Relaxed structures from a DFT study of an O vacancy near the interface of Al2O3 on In-terminated InP(001)

They can include metastable forms and reference structures, such as a clean host or a free molecule. Learned potentials proposed many of the starting structures, and made any amorphous part.

A periodic cell (Al116H4In112O195P96, charge +1, net moment 1 μB), relaxed in HSE06:
523
Lattice="11.8136 11.8136 0 -11.8136 11.8136 0 0.3338 0.4991 31.6408" pbc="T T T"
In -5.358 5.701 0.018
O 7.876 10.736 0.009
In 0.506 11.933 0.012
O -3.922 10.787 0.106
In -11.333 11.918 0.064
In -2.829 3.035 0.166
In 2.742 3.276 0.228
In -0.313 6.263 0.159
In -2.799 14.893 0.247
In 2.731 15.145 0.231
In -0.325 18.142 0.179
In -5.712 11.82 0.443
In 6.091 11.764 0.378
In 2.94 9.032 0.852
In -2.864 9.19 0.904
In 8.901 9.187 0.926
In -8.88 9.098 1.016
P 4.517 4.706 1.547
P 4.522 16.552 1.558
P -1.522 4.623 1.702
P 7.281 7.431 1.733
P 7.4 13.529 1.668
P -4.38 13.562 1.728
P -1.499 16.492 1.736
P 1.528 1.679 1.812
P 1.38 7.396 1.803
P -4.477 7.462 1.781
P -1.153 10.748 1.848
P 1.532 13.502 1.788
P 10.614 10.743 1.858
P 1.358 19.232 1.86
P 4.531 10.571 1.959
P -7.25 10.629 2.052
In 5.896 15.047 3.128
In 0.01 3.174 3.189
In 3.066 6.059 3.203
In -2.819 12.084 3.214
In 8.952 12.096 3.212
In 0.03 14.99 3.194
In -5.907 15.06 3.156
In 3.07 17.877 3.222
In -2.955 6.068 3.267
In 5.955 8.957 3.335
In 0.068 9.089 3.299
In 2.976 12.107 3.332
In -2.987 17.905 3.264
In 0.039 20.918 3.332
In -5.823 8.972 3.37
In -8.838 12.133 3.385
P -1.453 1.756 4.744
P -4.436 4.61 4.728
P 1.546 4.612 4.676
P -1.436 7.568 4.708
P 7.475 10.542 4.669
P -4.304 10.554 4.69
P -7.281 13.582 4.748
P -1.434 13.576 4.748
P 4.527 13.556 4.715
P -4.435 16.441 4.745
P 1.552 16.427 4.688
P -1.467 19.392 4.72
P -7.386 7.576 4.782
P 4.418 7.565 4.774
P 1.563 10.546 4.776
P -10.265 10.556 4.795
In 0.026 0.245 6.2
In -2.932 3.189 6.23
In 3.003 3.187 6.219
In -5.865 6.108 6.223
In 0.079 6.113 6.168
In 5.942 6.118 6.231
In -2.874 9.073 6.201
In 8.912 9.085 6.204
In -5.81 12.03 6.171
In 5.99 12.025 6.165
In 0.045 12.052 6.189
In -2.923 15.006 6.227
In 3.013 14.984 6.207
In 0.069 17.931 6.163
In -8.807 9.091 6.269
In 3.007 9.088 6.266
P 1.523 1.706 7.681
P -1.419 4.665 7.671
P 4.467 4.655 7.706
P -4.379 7.614 7.671
P 1.515 7.597 7.693
P 7.424 7.621 7.68
P -7.302 10.583 7.683
P -1.418 10.565 7.676
P 4.508 10.578 7.687
P 10.379 10.566 7.679
P -4.375 13.507 7.695
P 1.531 13.514 7.68
P 7.428 13.499 7.695
P -1.418 16.484 7.672
P 4.47 16.46 7.7
P 1.51 19.411 7.69
In -2.888 6.15 9.148
In -2.889 17.968 9.146
In 0.048 3.185 9.159
In 3.002 6.137 9.171
In -5.847 9.091 9.162
In 0.043 9.089 9.159
In 5.962 9.094 9.173
In -8.805 12.048 9.154
In -2.889 12.036 9.163
In 3.01 12.045 9.161
In 8.916 12.036 9.172
In -5.853 14.997 9.162
In 0.051 14.998 9.152
In 5.957 14.991 9.168
In 2.999 17.945 9.163
In 0.037 20.902 9.157
P -1.414 1.701 10.646
P -4.368 4.677 10.625
P 1.508 4.683 10.64
P -1.418 7.612 10.65
P 4.493 7.597 10.644
P -4.37 10.564 10.64
P 1.508 10.579 10.632
P -7.338 13.534 10.634
P -1.414 13.518 10.641
P 4.471 13.53 10.646
P -4.37 16.496 10.621
P 1.503 16.496 10.639
P 4.491 19.412 10.634
P 1.509 22.392 10.625
P 7.439 10.563 10.652
P -1.422 19.427 10.651
In -2.879 3.213 12.094
In 2.995 3.211 12.09
In -5.829 6.146 12.133
In 5.992 6.147 12.14
In -2.902 9.082 12.114
In 2.971 9.065 12.065
In 8.909 9.078 12.123
In 0.044 12.045 12.149
In -5.829 12.08 12.094
In 5.981 12.075 12.108
In -2.881 15.032 12.087
In 2.979 15.02 12.095
In 2.97 20.881 12.063
In 0.053 6.147 12.152
In 11.864 12.041 12.15
In 0.046 17.96 12.153
P 4.458 10.547 13.484
P -7.35 10.558 13.475
P 1.512 1.778 13.587
P -1.407 4.648 13.628
P 4.488 4.657 13.584
P -4.322 7.593 13.636
P 1.521 7.645 13.631
P 7.491 7.59 13.649
P -1.466 10.561 13.614
P 10.353 10.556 13.615
P -4.358 13.588 13.562
P 1.488 13.597 13.599
P 7.46 13.58 13.57
P -1.427 16.471 13.632
P 4.476 16.473 13.577
P 1.515 19.461 13.627
In -8.772 12.073 14.924
In 3.018 12.059 14.915
In 3.014 6.126 15.049
In -5.828 9.18 14.958
In 5.981 9.171 14.973
In 2.994 17.931 15.045
In -0.038 9.054 15.114
In -2.908 12.117 15.056
In 8.916 12.106 15.063
In -5.86 15.004 15.076
In 5.933 14.993 15.06
In -0.045 20.859 15.124
In 0.046 3.201 15.163
In -2.854 6.085 15.152
In 0.007 15.02 15.175
In -2.856 17.908 15.183
P 1.393 10.761 16.401
P 4.622 13.296 16.445
P 4.603 19.409 16.428
P 1.41 22.575 16.384
P 4.607 7.592 16.461
P -4.545 10.785 16.468
P 7.273 10.774 16.471
P -7.162 13.303 16.473
P 1.578 4.702 16.598
P 10.418 13.47 16.638
P 7.427 16.403 16.612
P 1.54 16.526 16.599
P -1.323 7.466 16.724
P -1.447 13.484 16.659
P -4.392 16.413 16.656
P -1.313 19.278 16.749
In 2.963 20.938 17.44
In -3.001 9.136 17.528
In 2.948 9.118 17.453
In 8.806 9.12 17.546
In 2.999 14.74 17.645
In -8.739 14.776 17.689
In -5.487 6.451 17.933
In 6.314 6.446 18.005
In 8.838 14.813 18.12
In 0.334 0.475 18.185
In 0.273 12.277 18.192
In -3.015 14.808 18.188
In 0.453 6.175 18.436
O 1.484 7.946 18.379
In 6.032 12.174 18.441
O 1.491 19.777 18.368
In -5.772 12.171 18.476
In 0.495 17.983 18.505
O -4.517 8.119 18.588
O 7.286 8.122 18.624
O 1.531 2.049 18.804
O 1.445 13.874 18.791
O 7.768 13.23 19.107
O 4.395 15.134 19.124
H -2.207 4.061 19.249
O -4.124 13.281 19.23
O -7.384 15.156 19.227
O 2.683 10.12 19.321
O -9.122 10.156 19.305
O -3.202 10.248 19.353
O 8.631 10.232 19.37
H -2.271 15.843 19.352
O 4.299 12.49 19.737
O 3.318 17.795 19.654
Al 1.315 20.834 19.744
O 3.403 6.042 19.752
Al 1.305 8.985 19.77
O -6.181 10.264 19.803
O 5.631 10.265 19.83
O -7.473 12.514 19.817
O 0.703 4.627 19.907
Al -4.685 9.3 19.905
Al 7.133 9.315 19.933
O 6.022 17.648 19.928
O -0.389 9.387 20.02
O 0.644 16.435 19.966
Al 4.55 16.64 19.96
O -5.727 17.638 20.031
O -0.394 21.155 19.995
Al 4.59 4.849 20.065
O 11.542 11.787 20.101
O -0.377 11.853 20.109
Al 1.12 2.95 20.25
Al -1.749 10.675 20.341
Al 10.112 10.65 20.32
Al 3.964 10.844 20.325
Al -7.837 10.851 20.328
Al 1.052 14.751 20.262
O -0.113 6.969 20.623
Al 4.336 14.055 20.702
O -0.119 18.757 20.652
Al -7.478 14.068 20.799
Al 7.943 13.265 20.909
O -0.407 2.473 20.991
Al -3.926 13.294 21.037
O -0.487 14.344 21.043
O 2.231 8.335 21.143
O 6.217 14.017 21.069
Al 3.036 18.604 21.13
O 2.255 20.14 21.088
Al 3.084 6.837 21.234
O 2.558 14.744 21.206
O 2.579 2.978 21.262
O 9.522 12.287 21.319
O -5.62 14.06 21.292
Al 0.428 5.525 21.388
O -4.691 8.234 21.37
O 7.149 8.258 21.412
O -2.376 12.3 21.386
Al -5.65 6.714 21.5
Al -0.88 8.353 21.497
O 4.716 15.839 21.545
Al 0.369 17.322 21.471
Al -0.864 20.145 21.506
Al 6.167 6.754 21.574
O -2.286 9.544 21.604
O 8.517 14.889 21.649
O -2.236 21.372 21.621
O -7.096 15.895 21.672
Al 11.362 12.62 21.795
Al -0.54 12.673 21.834
O -3.372 14.94 21.829
O -8.64 10.639 21.991
O 3.142 10.666 21.991
Al -1.572 3.256 22.107
O 7.278 12.014 22.093
Al 6.654 15.507 22.062
O 4.506 18.718 22.111
O 2.074 5.666 22.178
O 4.529 6.968 22.229
O -4.596 12.008 22.207
Al -1.622 15.14 22.21
O 2.079 17.461 22.151
O 4.236 13.008 22.311
Al -5.174 15.58 22.271
O -0.907 4.885 22.375
O -7.616 13.013 22.392
O 1.172 12.725 22.532
O -0.968 16.755 22.509
O 6.899 17.257 22.505
Al 3.045 4.127 22.631
O -1.986 7.383 22.63
Al 2.103 9.283 22.646
O -10.596 12.719 22.552
Al 3.043 15.876 22.563
Al 2.149 21.056 22.613
Al -3.385 8.561 22.67
Al 8.473 8.596 22.679
O 0.281 9.075 22.691
O -4.988 17.377 22.737
O -1.978 19.225 22.681
O 0.337 20.868 22.657
Al 5.917 12.93 22.751
Al -5.951 12.93 22.867
Al -2.955 11.544 23.044
Al 8.918 11.591 22.956
Al -9.008 12.098 23.015
Al 2.804 12.168 22.957
O 10.812 11.46 23.237
O -1.067 11.5 23.26
O -0.853 2.302 23.43
O -0.898 14.087 23.447
O 6.466 14.522 23.51
Al -1.599 6.002 23.621
O 1.59 15.505 23.734
O 1.623 3.719 23.811
O 2.803 8.144 23.844
O 8.399 10.094 23.775
O -5.507 14.606 23.775
O 4.128 16.555 23.828
O 2.889 19.913 23.776
O -3.336 9.974 23.854
Al -1.625 17.946 23.851
Al 3.797 18.361 23.911
Al 1.005 2.035 23.96
O 4.156 4.8 23.965
O -4.241 7.677 24.016
Al -0.133 10.236 23.976
Al 0.988 13.836 23.954
Al -0.078 21.993 23.964
O 7.575 7.828 24.092
O 8.786 12.98 24.112
Al -4.576 5.971 24.206
Al 3.749 6.623 24.167
O 1.687 10.397 24.218
O -3.11 12.968 24.195
O 1.761 22.129 24.225
O -2.904 5.152 24.42
Al -5.103 18.183 24.421
O 6.102 12.304 24.535
O 2.729 13.079 24.51
O 0.059 18.179 24.511
O -0.144 6.331 24.589
O -5.763 12.245 24.612
O -9.082 12.963 24.579
Al 7.283 13.603 24.734
Al 1.222 16.873 24.835
Al 1.143 5.102 24.898
Al -4.599 13.538 24.898
O 5.262 18.587 24.878
O 5.192 7.129 25.035
Al -1.578 13.424 25.076
Al 10.245 13.436 25.079
Al 7.777 9.239 25.155
Al -6.623 15.967 25.231
Al 2.427 20.792 25.237
Al -3.666 8.93 25.288
Al 2.298 9.088 25.255
O 0.209 1.434 25.416
O 2.551 5.987 25.449
O -0.885 9.551 25.413
O 0.201 13.236 25.417
Al 4.979 16.511 25.396
O 6.749 16.575 25.406
O -4.936 16.678 25.351
O 2.649 17.71 25.395
O -2.206 18.727 25.432
O -0.859 21.215 25.358
O -5.477 9.524 25.565
O 6.134 9.704 25.619
O -2.409 7.554 25.758
Al -0.318 19.464 25.801
Al -3.342 4.114 25.902
Al -0.511 7.739 25.851
O -1.652 15.123 25.945
Al -3.325 15.89 25.939
O -1.65 3.29 25.982
Al -6.417 8.121 26.047
Al 5.939 11.395 26.025
Al 3.584 13.343 26.036
Al -5.782 11.182 26.054
Al -8.168 13.049 26.087
O -7.124 14.526 26.105
O 4.521 14.889 26.132
O 7.773 14.29 26.22
O 1.166 8.293 26.335
O -4.094 14.325 26.338
O 3.552 9.041 26.438
O 9.661 12.187 26.434
O 1.007 16.104 26.433
O 1.288 20.125 26.364
O 3.744 20.55 26.357
O 1.033 4.263 26.465
Al 5.248 8.382 26.524
O -2.131 12.258 26.465
O 8.597 9.487 26.703
O 4.489 11.99 26.735
O 4.598 5.102 26.85
Al 10.245 10.419 26.797
O -7.303 11.663 26.771
O -3.26 9.698 26.899
Al -1.585 10.497 26.901
Al 0.712 0.93 26.985
Al 0.682 12.796 27.017
Al 2.671 5.063 27.125
O 6.721 7.305 27.11
Al 2.604 16.914 27.139
O 4.492 17.202 27.069
Al -2.405 18.345 27.142
Al -0.412 3.552 27.228
O -0.728 6.511 27.192
Al -2.491 6.61 27.243
O 0.202 11.173 27.25
Al -0.426 15.414 27.228
O -0.646 18.441 27.237
O 0.217 22.928 27.162
O -5.271 7.47 27.275
O -9.456 13.178 27.325
O 2.31 13.325 27.298
O -3.183 5.021 27.442
O -4.927 12.061 27.37
O 6.876 12.069 27.402
O -3.075 16.762 27.477
Al -3.412 13.009 27.586
Al 8.385 13.076 27.558
Al 2.475 8.099 27.653
Al 2.609 19.906 27.745
Al -6.969 15.318 27.828
Al 4.786 15.516 27.9
O -0.323 1.947 28.023
Al 5.686 6.124 28.034
O -0.339 13.83 28.04
O 1.948 6.41 28.123
O 4.27 7.451 28.085
Al 7.67 8.676 28.096
O 1.947 18.25 28.116
O 3.119 3.746 28.316
Al -4.171 8.827 28.259
O 5.971 9.381 28.251
Al 5.542 18.168 28.314
O -1.034 9.42 28.438
O 3.042 15.64 28.371
O -1.076 21.264 28.391
Al 0.278 6.093 28.546
Al 5.321 12.264 28.506
O -5.548 16.265 28.517
Al -6.454 12.051 28.556
O -6.944 13.785 28.623
Al 0.309 17.966 28.598
O -2.902 19.207 28.551
O 4.152 19.401 28.57
O -2.978 7.441 28.655
O -5.722 9.723 28.658
O 4.855 13.956 28.663
O 8.508 14.458 28.735
O 6.148 16.464 28.668
Al 0.368 22.165 28.727
O -0.143 4.389 28.807
O 1.922 9.506 28.817
Al 0.338 10.408 28.81
O -3.042 14.384 28.781
O -0.149 16.267 28.806
O 1.957 21.327 28.842
Al -8.756 13.682 28.947
Al 3.015 13.794 28.924
Al -3.835 15.943 28.922
Al 7.866 16.05 28.916
O -2.647 12.019 28.997
O 9.173 12.099 29.006
O 3.648 11.963 29.274
Al 5.115 8.369 29.388
O -8.154 11.892 29.36
Al 10.623 13.009 29.403
Al -1.332 13.155 29.395
Al -6.644 8.585 29.599
O 8.329 9.46 29.586
Al -1.831 20.18 29.616
Al -1.808 8.359 29.676
O 5.998 6.899 29.801
O -0.348 7.059 29.8
O -3.363 9.473 29.785
O -0.303 18.967 29.825
Al 3.014 10.483 29.851
Al 8.003 11.134 29.901
O -0.121 11.786 29.887
O -0.04 23.505 29.861
O -5.7 7.12 29.961
Al -8.849 10.467 29.986
Al -3.799 11.137 29.998
O 6.367 11.877 29.956
O -5.366 12.011 30.032
O 1.718 2.126 30.124
O 1.704 13.988 30.132
Al 0.547 3.458 30.175
Al 0.53 15.322 30.181
O 4.13 9.248 30.502
O -3.703 4.805 30.629
O -3.705 16.56 30.617
O -0.934 2.457 30.71
O -7.675 9.368 30.735
O -0.949 14.354 30.743
H -7.565 14.823 30.831
H 4.236 14.876 30.842
O 1.269 4.701 31.191
O 1.252 16.57 31.196
O 2.122 10.817 31.322
O -1.426 8.411 31.424
O -9.748 10.804 31.446
O -1.55 20.237 31.372
In -5.082 17.951 31.583
